antipolar orthorhombic (Pbca) HfO2 with Ce on 12.5% of the cation sites, clamped to the polar phase's (111) plane at 0% biaxial strain, in its own lowest orientation, one quasi-random Hf28Ce4O64 cell; HSE06 on r2SCAN+rVV10 geometries (remark: not checked against measurements); energy relative to the polar Pca21 film: -3.3 meV per formula unit
m-Hf0.5Zr0.5O2 (P21/c), film constrained in plane to the (011) net of the polar phase, biaxially strained by -2%, own lowest-energy orientation, alloy modeled by one Hf16Zr16O64 SQS; HSE06 on r2SCAN+rVV10 geometries (remark: not checked against measurements); energy relative to the polar Pca21 film: -71.8 meV per formula unit
ZrO2 in the tetragonal P42/nmc structure with Ga replacing 6.25% of the cations, charge-balanced by vacancies on 1.56% of the O sites, film constrained in plane to the (001) net of the polar phase, biaxially strained by +1%, own lowest-energy orientation, alloy modeled by one Zr30Ga2O63 SQS; HSE06 on r2SCAN+rVV10 geometries (remark: the same calculation in r2SCAN+rVV10 missed its lab check); energy relative to the polar Pca21 film: 4.9 meV per formula unit
Ce-doped tetragonal ZrO2 (P42/nmc) with 12.5% of the cation sites substituted, film constrained in plane to the (001) net of the polar phase, biaxially strained by +2%, own lowest-energy orientation, alloy modeled by one Zr28Ce4O64 SQS; r2SCAN (remark: the same calculation in r2SCAN+rVV10 missed its lab check; the tetragonal cell is distorted, and is tetragonal only on average); energy relative to the polar Pca21 film: -16.5 meV per formula unit
Sr-doped monoclinic HfO2 (P21/c) with Sr on 6.25% of cation sites and charge-compensating vacancies on 3.12% of O sites, film constrained in plane to the (001) net of the polar phase, biaxially strained by +2%, own lowest-energy orientation, alloy modeled by one Hf30Sr2O62 SQS; LDA (remark: not checked against measurements); energy relative to the polar Pca21 film: -38.4 meV per formula unit
Er-doped orthorhombic Pbcn HfO2 with 6.25% of cation sites doped and charge-compensating O vacancies on 1.56% of O sites, film constrained in plane to the (001) net of the polar phase, biaxially strained by -2%, own lowest-energy orientation, alloy modeled by one Hf30Er2O63 SQS; r2SCAN+rVV10 (remark: not checked against measurements); energy relative to the polar Pca21 film: 57.1 meV per formula unit
polar orthorhombic (Pca21) Hf0.5Zr0.5O2 with Ga on 12.5% of the cation sites and compensating vacancies on 3.12% of the O sites, clamped to the polar phase's (001) plane at +2% biaxial strain, in its own lowest orientation, one quasi-random Hf14Zr14Ga4O62 cell; r2SCAN+rVV10 (remark: not checked against measurements; the polar phase is strongly distorted); energy relative to the polar Pca21 film: -14.9 meV per formula unit
Hf0.5Zr0.5O2 in the tetragonal P42/nmc structure with Lu replacing 6.25% of the cations, charge-balanced by vacancies on 1.56% of the O sites, film constrained in plane to the (001) net of the polar phase, biaxially strained by 0%, own lowest-energy orientation, alloy modeled by one Hf15Zr15Lu2O63 SQS; LDA (remark: the same calculation in r2SCAN+rVV10 missed its lab check; the tetragonal cell is distorted, and is tetragonal only on average); energy relative to the polar Pca21 film: 23.5 meV per formula unit
Ti-doped orthorhombic Pbcn Hf0.5Zr0.5O2 with 12.5% of cation sites doped, film constrained in plane to the (001) net of the polar phase, biaxially strained by 0%, own lowest-energy orientation, alloy modeled by one Hf14Zr14Ti4O64 SQS; HSE06 on r2SCAN+rVV10 geometries (remark: not checked against measurements); energy relative to the polar Pca21 film: -1.3 meV per formula unit
Nd-doped monoclinic ZrO2 (P21/c) with Nd on 6.25% of cation sites and charge-compensating vacancies on 1.56% of O sites, film constrained in plane to the (001) net of the polar phase, biaxially strained by +2%, own lowest-energy orientation, alloy modeled by one Zr30Nd2O63 SQS; r2SCAN+rVV10 (remark: not checked against measurements); energy relative to the polar Pca21 film: -39.7 meV per formula unit
Y-doped orthorhombic Pbcn HfO2 with 6.25% of cation sites doped and charge-compensating O vacancies on 1.56% of O sites, film constrained in plane to the (001) net of the polar phase, biaxially strained by -3%, own lowest-energy orientation, alloy modeled by one Hf30Y2O63 SQS; PBEsol (remark: not checked against measurements); energy relative to the polar Pca21 film: 24.8 meV per formula unit
non-polar o-HfO2 (Pbcn) with 1.56% of the O sites empty and no compensating dopant, Hf32O63 supercell in its lowest-energy orientation, clamped to the 0% biaxially strained (001) plane of the polar phase; HSE06 on r2SCAN+rVV10 geometries (remark: not checked against measurements); energy relative to the polar Pca21 film: 24.6 meV per formula unit
La-doped orthorhombic Pbcn HfO2 with 6.25% of cation sites doped and charge-compensating O vacancies on 1.56% of O sites, film constrained in plane to the (111) net of the polar phase, biaxially strained by +3%, own lowest-energy orientation, alloy modeled by one Hf30La2O63 SQS; r2SCAN+rVV10 (remark: not checked against measurements); energy relative to the polar Pca21 film: 37.0 meV per formula unit
Al-substituted Pbca ZrO2 (antipolar orthorhombic), Al/(all cations) = 12.5%, compensating O vacancy site fraction = 3.12%, film constrained in plane to the (111) net of the polar phase, biaxially strained by +2%, own lowest-energy orientation, alloy modeled by one Zr28Al4O62 SQS; HSE06 on r2SCAN+rVV10 geometries (remark: not checked against measurements; the polar phase is strongly distorted; the antipolar phase is strongly distorted); energy relative to the polar Pca21 film: 39.0 meV per formula unit
polar orthorhombic (Pca21) Hf0.5Zr0.5O2 with uncompensated vacancies on 3.12% of the O sites, clamped to the polar phase's (111) plane at 0% biaxial strain, in its own lowest orientation, one quasi-random Hf16Zr16O62 cell; HSE06 on r2SCAN+rVV10 geometries (remark: not checked against measurements); energy relative to the polar Pca21 film: 0.0 meV per formula unit
ZrO2 in the tetragonal P42/nmc structure with In replacing 6.25% of the cations, charge-balanced by vacancies on 1.56% of the O sites, film constrained in plane to the (111) net of the polar phase, biaxially strained by -2%, own lowest-energy orientation, alloy modeled by one Zr30In2O63 SQS; LDA (remark: the same calculation in r2SCAN+rVV10 missed its lab check); energy relative to the polar Pca21 film: -24.0 meV per formula unit
polar orthorhombic (Pca21) HfO2 with Sc on 6.25% of the cation sites and compensating vacancies on 1.56% of the O sites, clamped to the polar phase's (111) plane at -2% biaxial strain, in its own lowest orientation, one quasi-random Hf30Sc2O63 cell; HSE06 on r2SCAN+rVV10 geometries (remark: not checked against measurements); energy relative to the polar Pca21 film: -1.4 meV per formula unit
tetragonal ZrO2 (P42/nmc) whose O sites are 3.12% vacant, uncompensated, Zr32O62 supercell in its lowest-energy orientation, clamped to the -2% biaxially strained (001) plane of the polar phase; r2SCAN (remark: the same calculation in r2SCAN+rVV10 missed its lab check); energy relative to the polar Pca21 film: 10.8 meV per formula unit
ZrO2:Sc (Pca2₁, 12.5% cation-site substitution, 3.12% of O sites vacant for charge balance), film constrained in plane to the (111) net of the polar phase, biaxially strained by 0%, own lowest-energy orientation, alloy modeled by one Zr28Sc4O62 SQS; r2SCAN+rVV10 (remark: not checked against measurements; the polar phase is strongly distorted; the best-oriented polar phase is strongly distorted); energy relative to the polar Pca21 film: 0.0 meV per formula unit
ZrO2 in the tetragonal P42/nmc structure with Mg replacing 6.25% of the cations, charge-balanced by vacancies on 3.12% of the O sites, film constrained in plane to the (001) net of the polar phase, biaxially strained by +2%, own lowest-energy orientation, alloy modeled by one Zr30Mg2O62 SQS; r2SCAN+rVV10 (remark: this method missed its lab check; the tetragonal cell is distorted, and is tetragonal only on average); energy relative to the polar Pca21 film: 2.7 meV per formula unit
O-deficient orthorhombic Pca2_1 HfO2 with uncompensated vacancies on 3.12% of the O sites, Hf32O62 supercell in its lowest-energy orientation, clamped to the 0% biaxially strained (111) plane of the polar phase; HSE06 on r2SCAN+rVV10 geometries (remark: not checked against measurements); energy relative to the polar Pca21 film: 0.0 meV per formula unit
ZrO2 in the tetragonal P42/nmc structure with Ga replacing 12.5% of the cations, charge-balanced by vacancies on 3.12% of the O sites, film constrained in plane to the (111) net of the polar phase, biaxially strained by +2%, own lowest-energy orientation, alloy modeled by one Zr28Ga4O62 SQS; r2SCAN+rVV10 (remark: this method missed its lab check; the polar phase is strongly distorted; the tetragonal cell is distorted, and is tetragonal only on average); energy relative to the polar Pca21 film: -27.3 meV per formula unit
Ti-doped antipolar orthorhombic Pbca HfO2 with 6.25% of the cation sites occupied by Ti, film constrained in plane to the (001) net of the polar phase, biaxially strained by +1%, own lowest-energy orientation, alloy modeled by one Hf30Ti2O64 SQS; r2SCAN+rVV10 (remark: not checked against measurements); energy relative to the polar Pca21 film: -18.1 meV per formula unit
Hf0.5Zr0.5O2 in the tetragonal P42/nmc structure with Mg replacing 3.12% of the cations, charge-balanced by vacancies on 1.56% of the O sites, film constrained in plane to the (001) net of the polar phase, biaxially strained by +1%, own lowest-energy orientation, alloy modeled by one Zr16Hf15MgO63 SQS; LDA (remark: the same calculation in r2SCAN+rVV10 missed its lab check; the tetragonal cell is distorted, and is tetragonal only on average); energy relative to the polar Pca21 film: 40.1 meV per formula unit
polar orthorhombic (Pca21) Hf0.5Zr0.5O2 with Gd on 12.5% of the cation sites and compensating vacancies on 3.12% of the O sites, clamped to the polar phase's (001) plane at -2% biaxial strain, in its own lowest orientation, one quasi-random Hf14Zr14Gd4O62 cell; LDA (remark: not checked against measurements); energy relative to the polar Pca21 film: -24.0 meV per formula unit
ZrO2:Er (Pca2₁, 6.25% cation-site substitution, 1.56% of O sites vacant for charge balance), film constrained in plane to the (111) net of the polar phase, biaxially strained by -2%, own lowest-energy orientation, alloy modeled by one Zr30Er2O63 SQS; HSE06 on r2SCAN+rVV10 geometries (remark: not checked against measurements); energy relative to the polar Pca21 film: -0.6 meV per formula unit
Er-substituted Pbca Hf0.5Zr0.5O2 (antipolar orthorhombic), Er/(all cations) = 6.25%, compensating O vacancy site fraction = 1.56%, film constrained in plane to the (001) net of the polar phase, biaxially strained by 0%, own lowest-energy orientation, alloy modeled by one Hf15Zr15Er2O63 SQS; r2SCAN+rVV10 (remark: not checked against measurements); energy relative to the polar Pca21 film: -11.4 meV per formula unit
Ti-doped orthorhombic Pbcn HfO2 with 12.5% of cation sites doped, film constrained in plane to the (001) net of the polar phase, biaxially strained by 0%, own lowest-energy orientation, alloy modeled by one Hf28Ti4O64 SQS; HSE06 on r2SCAN+rVV10 geometries (remark: not checked against measurements); energy relative to the polar Pca21 film: -28.2 meV per formula unit
polar orthorhombic (Pca21) Hf0.5Zr0.5O2 with N on 3.12% of the anion sites and compensating vacancies on 1.56% of the O sites, film constrained in plane to the (001) net of the polar phase, biaxially strained by -2%, own lowest-energy orientation, alloy modeled by one Hf16Zr16O61N2 SQS; r2SCAN (remark: not checked against measurements); energy relative to the polar Pca21 film: -25.6 meV per formula unit
ZrO2 in the tetragonal P42/nmc structure with Be replacing 3.12% of the cations, charge-balanced by vacancies on 1.56% of the O sites, film constrained in plane to the (111) net of the polar phase, biaxially strained by -2%, own lowest-energy orientation, alloy modeled by one Zr31BeO63 SQS; r2SCAN+rVV10 (remark: this method missed its lab check); energy relative to the polar Pca21 film: -29.5 meV per formula unit
HfO2:Gd (Pca2₁, 12.5% cation-site substitution, 3.12% of O sites vacant for charge balance), film constrained in plane to the (111) net of the polar phase, biaxially strained by 0%, own lowest-energy orientation, alloy modeled by one Hf28Gd4O62 SQS; LDA (remark: not checked against measurements); energy relative to the polar Pca21 film: 0.0 meV per formula unit
Ca-substituted Pbca ZrO2 (antipolar orthorhombic), Ca/(all cations) = 6.25%, compensating O vacancy site fraction = 3.12%, film constrained in plane to the (001) net of the polar phase, biaxially strained by +2%, own lowest-energy orientation, alloy modeled by one Zr30Ca2O62 SQS; PBEsol (remark: not checked against measurements; the polar phase is strongly distorted); energy relative to the polar Pca21 film: -32.6 meV per formula unit